Computed values

At the MS-PBEl level, C2 Ca1 Mg1 Rh2 (Fmmm, orthorhombic) (at the lattice parameters of CaMgRh2N2) shows a DOS near E_F (about ±0.4 eV) of 0.392 states/eV per atom.